Simulation summary

compound & case & method & remark & C_Q (e²qQ/h) of ⁶⁷Zn [MHz] \\
\hline
InGaZnO4 with an amorphous structure & Zn atom (bonded to 4 O; 3.36 Å from the defect) at interstitial H (charge -1; as H on metal; nearest metals Zn at 1.7 Å, Ga at 1.7 Å, Zn at 2.7 Å, Ga at 3.2 Å and Ga at 3.2 Å) & HSE06 on r2SCAN geometries & such values missed their lab check; a learned potential made the glass; usually not the lowest form at this charge & -24.7 \\